First-principles data

compound	symmetry	case	functional	remark	result	lab value
Cd2MgSTe2	#44	-	PET-MAD-S 1.6 (machine-learned potential)	-	energy of mixing from MgCd2S3 and MgCd2Te3 in the Imm2 structure 12.81 meV/atom	-
AuLi2NiO4 (100) surface	#119	4.3 Å film	r2SCAN	doubtful	density of states within about 0.2 eV of the Fermi level 0.228 states/eV per atom	-
AsIn3PSb (11-20) surface	#156	4.4 Å film	PBEsol	-	calculated smallest direct gap 1.632 eV	-
Mo2S5Se3W2	#156	neutral S monovacancy (VS) (site 4 of 5), 36-atom cell, from the pure elements	r²SCAN+rVV10	doubtful: it includes the strain energy of another functional's geometry	formation energy 3.61 eV	-
LaNb2O8Y	#5	neutral native Nb interstitial (Nb_{i}), 24-atom cell	PBE	-	calculated widest gap near the Fermi level 2.332 eV; calculated gap between filled and empty levels 0.192 eV	-
ScFeGe	P31m	Ru substituting for Fe, 1 in 9	PBE	-	substitution energy -0.59 eV	-
rock-salt MnO (001) surface	#225	4.3 Å film	PBEsol	not the ground state	surface energy 0.61 J/m²	-
h-GaTe	-	-	PBE+D3(BJ)	-	density of states within about 0.2 eV of the Fermi level 0.016 states/eV per atom	-
Mg4N8Si3Sn	#160	-	r2SCAN	-	formation energy -0.81 eV per atom	-
Li2MgTl (110) surface	#225	4.7 Å film	PW91	doubtful: it includes the strain energy of another functional's geometry	surface energy 0.51 J/m²	-
mixed-valence perovskite AuCl3Cs	-	neutral interstitial O (O_{i}), 30-atom cell, from the pure elements	PBEsol	-	formation energy 1.03 eV	-
HfW2MoN4	Pm	-	rVV10	doubtful: it includes the strain energy of another functional's geometry	formation energy -0.58 eV per atom	-
AlSb (110) surface	-	4.4 Å film	PBEsol+D3(BJ)	-	ionization potential 5.20 eV	ionisation energy = 5.22 eV (single crystal, (110) face, 2e+17 carriers per cm³, 300 K, p-type, photoemission threshold)
O9Pb3Ti2Zr	#25	-	r2SCAN	-	calculated widest gap near the Fermi level 2.559 eV; calculated gap between filled and empty levels 2.559 eV	-
MgO3Si	#12	-	PBEsol	-	mean distance from Mg to its 6 nearest neighbours 2.076 Å	-
HfO4Zr	#115	neutral Zr monovacancy (VZr), under -0.75% of biaxial strain in the (001) plane, 24-atom cell, from the pure elements	LDA	-	formation energy 17.52 eV	-